Simulation summary

P6_3mc ZnO with a substitutional Nb_Zn concentration of 5.9×10²⁰ cm⁻³ (1.39% of Zn sites), dopants neutral and periodically arranged, cell fixed at undoped r2SCAN, Wyckoff site symmetry m, no SOC by LAK on r2SCAN geometries (remark: not checked against measurements; another form is close in energy, and other methods may prefer it) -> mean energy of the second-lowest minority-spin Nb d level in the conduction band relative to the VBM 4.43 eV, lowest energy of the second-lowest minority-spin Nb-d-like band in the conduction band above the valence band maximum 3.92 eV, upper edge of the second-lowest spin-minority Nb d level lying in the CB, above E_VBM 4.96 eV, filling of the second-lowest minority-channel Nb d resonance in the conduction band 0.0 %, percentage of the second-lowest minority-spin Nb d level in the conduction band localized on Nb 48 %